First-principles data

compound	space group	case	theory	avg. NN distance r_NN [angstrom]	min. Ag–1NN distance [angstrom]	maximum first-shell bond length around silver [angstrom]
α′-Ag3In	Pm-3m	+3.6% shear strain between [110] and [001]	r2SCAN meta-GGA	2.924	2.924	2.999